Computed values

[LDA (VWN)] AlIn₂O₆Sc (R3, rhombohedral) (remark: doubtful): hole effective mass (harmonic mean over directions) = 2.467 mₑ
[r2SCAN+rVV10] GeS₂Sb₂Te₂ (R3m, rhombohedral), freestanding sheet, 1L nanosheet: cleavage energy E_cl = 0.30 J/m2
[LDA] AlGaLa₂O₆ (R3̄, rhombohedral) (remark: doubtful: it includes the strain energy of another functional's geometry): mixing energy relative to LaGaO₃ and LaAlO₃ in the R3̄c structure = 3.680 meV per atom
[r²SCAN] ordered PdTe₀.₅Se₁.₅ (P2₁, monoclinic), freestanding sheet, thickness of 2 layers (remark: doubtful: it includes the strain energy of another functional's geometry): cleavage energy E_cl = -0.05 J/m2
[PBE] pyrite-type NiS₂, (0 0 1) surface, 11.0-Å-thick slab: electron work function = 4.75 eV
[PBEsol] AlLaO₃ (Imma, orthorhombic), neutral La vacancy defect (v_La), 40-atom cell, μ_i = μ_i(pure element): E_f = 12.47 eV
[PBEsol] AlCo₂Si₂ (P3̄m1, trigonal): enthalpy of formation = -0.62 eV/atom
[PBEsol] MgZnO2 (Cm), Cu substituting for Zn, under -1.5% of biaxial strain in the (10-10) plane ({211} on the underlying cubic axes), 1 in 9: total magnetic moment per cell = 1 Bohr magnetons, max. atomic spin moment m_s = 0.560 Bohr magnetons